Calculated properties

* Na3As-type tripotassium antimonide: HSE06+D3 net magnetic moment 0.0 μB/atom
* ErBiTe3 (space group R3m, #160): r2SCANh (remark: 4f moments left out) net magnetic moment 0.0 μB/atom
* Ca2IrPdI (space group P-6m2, #187): r²SCAN net magnetic moment 0.0 μB/atom
* Ga2SiO5 (space group I41/amd, #141): r²SCAN net magnetic moment 0.0 μB/atom
* C14 HfCr2: r²SCAN net magnetic moment 0.0 μB/atom
* MgAs2O6 (space group P-31m): r²SCAN net magnetic moment 0.0 μB/atom
* ScVSi (space group P4/nmm): r²SCAN (remark: the magnetic order is undecided) net magnetic moment 0.2 μB/atom
* ScRuZn2 (space group I4/mmm, #139): r²SCAN net magnetic moment 0.0 μB/atom
* In4GeS4 (space group Pa-3): r2SCAN+rVV10 net magnetic moment 0.0 μB/atom
* ZrTaSi (space group Pnma, #62): r²SCAN net magnetic moment 0.0 μB/atom
* Ce2Co3Ga5 (space group Ibam, #72): r²SCAN (remark: the magnetic order is undecided) net magnetic moment 0.1 μB/atom
* Bi2GeTe4 (space group R-3m, #166): r2SCAN+D4 net magnetic moment 0.0 μB/atom